Computed values

K2HfTaO6 (Fm-3m)
functional: SevenNet-l3i5 (machine-learned potential)
arithmetic mean of the Voigt and Reuss shear moduli: 79.09 GPa
Young's modulus (Voigt–Reuss–Hill average): 204.3 GPa
C11: 328.8 GPa
C12: 80.97 GPa
C44: 58.10 GPa
Voigt-Reuss-Hill Poisson ratio ν_VRH: 0.292

CdTlAsSe (R3m)
functional: DFT (PBEsol)
arithmetic mean of the Voigt and Reuss shear moduli: 17.32 GPa
Young's modulus (Voigt–Reuss–Hill average): 46.47 GPa
C11: 78.30 GPa
C12: 38.78 GPa
C13: 31.26 GPa
C33: 81.42 GPa

PdGeS2Se (C2/m)
functional: rVV10
arithmetic mean of the Voigt and Reuss shear moduli: 11.92 GPa
Young's modulus (Voigt–Reuss–Hill average): 31.56 GPa
highest zone-center phonon frequency of the computed cell: 382.4 cm-1
Voigt-Reuss-Hill Poisson ratio ν_VRH: 0.323

CaPtAl3 (I4mm)
functional: PET-OMAD-S (machine-learned potential)
arithmetic mean of the Voigt and Reuss shear moduli: 30.47 GPa
Young's modulus (Voigt–Reuss–Hill average): 80.83 GPa
C11: 99.82 GPa
C12: 50.57 GPa
C13: 73.43 GPa
C33: 124.7 GPa

vacancy-ordered double perovskite Cs2ZrBr6
functional: PET-OMat-S+D3(BJ) (machine-learned potential)
arithmetic mean of the Voigt and Reuss shear moduli: 5.84 GPa
Young's modulus (Voigt–Reuss–Hill average): 15.34 GPa
C11: 18.76 GPa
C12: 11.07 GPa
C44: 7.74 GPa
Voigt-Reuss-Hill Poisson ratio ν_VRH: 0.312

HfSe5 (Cmcm)
functional: rVV10
arithmetic mean of the Voigt and Reuss shear moduli: 10.97 GPa
Young's modulus (Voigt–Reuss–Hill average): 29.38 GPa
highest zone-center phonon frequency of the computed cell: 272.1 cm-1
Voigt-Reuss-Hill Poisson ratio ν_VRH: 0.339

RuCo2GeSi2 (P4mm)
functional: PET-OMat-S (machine-learned potential)
arithmetic mean of the Voigt and Reuss shear moduli: 46.39 GPa
Young's modulus (Voigt–Reuss–Hill average): 127.9 GPa
C11: 270.8 GPa
C12: 148.0 GPa
C13: 151.9 GPa
C33: 180.5 GPa

CaSnN2 (I-42d)
functional: hybrid DFT (HSE06)
remark: doubtful: the cell is unstable against strain in DFT
arithmetic mean of the Voigt and Reuss shear moduli: 32.97 GPa
Young's modulus (Voigt–Reuss–Hill average): 88.18 GPa
C11: 237.8 GPa
C12: 69.11 GPa
C13: 88.73 GPa
C33: 71.35 GPa

HgPbSn2S3Se (Pm)
functional: DFT (PBEsol)
arithmetic mean of the Voigt and Reuss shear moduli: 18.24 GPa
Young's modulus (Voigt–Reuss–Hill average): 46.44 GPa
Voigt-Reuss-Hill Poisson ratio ν_VRH: 0.273
longitudinal wave velocity of the polycrystalline aggregate: 2.900 km/s
transverse wave speed cT in a polycrystalline solid: 1.621 km/s
Debye temperature from elastic wave velocities: 184.9 K

Nb2Ru3Co (R-3m)
functional: MACE-MPA-0 (machine-learned potential)
arithmetic mean of the Voigt and Reuss shear moduli: 51.74 GPa
Young's modulus (Voigt–Reuss–Hill average): 144.6 GPa
C11: 325.4 GPa
C12: 217.3 GPa
C13: 181.7 GPa
C33: 306.8 GPa

ordered CuAlSe0.5Te1.5 (C2)
functional: PET-MAD-S 1.6 (machine-learned potential)
arithmetic mean of the Voigt and Reuss shear moduli: 24.31 GPa
Young's modulus (Voigt–Reuss–Hill average): 63.61 GPa
Voigt-Reuss-Hill Poisson ratio ν_VRH: 0.308
longitudinal wave velocity of the polycrystalline aggregate: 4.125 km/s
transverse wave speed cT in a polycrystalline solid: 2.171 km/s
Debye temperature from elastic wave velocities: 244.4 K

LaAlSeS (Pm)
functional: HISS
arithmetic mean of the Voigt and Reuss shear moduli: 41.15 GPa
Young's modulus (Voigt–Reuss–Hill average): 98.97 GPa
highest zone-center phonon frequency of the computed cell: 417.6 cm-1
Voigt-Reuss-Hill Poisson ratio ν_VRH: 0.202
longitudinal wave velocity of the polycrystalline aggregate: 4.719 km/s
transverse wave speed cT in a polycrystalline solid: 2.882 km/s

ZnHg3SeTe3 (R3m)
functional: DFT (PBEsol)
arithmetic mean of the Voigt and Reuss shear moduli: 15.27 GPa
Young's modulus (Voigt–Reuss–Hill average): 41.19 GPa
C11: 69.16 GPa
C12: 34.61 GPa
C13: 30.93 GPa
C33: 77.33 GPa

AgZnPO4 (I-4)
functional: PBEsol+U
arithmetic mean of the Voigt and Reuss shear moduli: 18.38 GPa
Young's modulus (Voigt–Reuss–Hill average): 51.25 GPa
C11: 106.8 GPa
C12: 64.19 GPa
C13: 73.70 GPa

Sn3Ge8Pb (P3m1)
functional: DFT (PBEsol)
arithmetic mean of the Voigt and Reuss shear moduli: 29.49 GPa
Young's modulus (Voigt–Reuss–Hill average): 74.81 GPa
C11: 94.44 GPa
C12: 38.03 GPa
C13: 25.70 GPa
C33: 117.4 GPa

Sr2AlFeO6 (Fm-3m)
functional: hybrid DFT (HSE06)
remark: not the ground state
arithmetic mean of the Voigt and Reuss shear moduli: 117.0 GPa
Young's modulus (Voigt–Reuss–Hill average): 288.2 GPa
highest zone-center phonon frequency of the computed cell: 776.8 cm-1
maximum spin magnetic moment on a single atom: 2.681 μB
Voigt-Reuss-Hill Poisson ratio ν_VRH: 0.231
longitudinal wave velocity of the polycrystalline aggregate: 7.792 km/s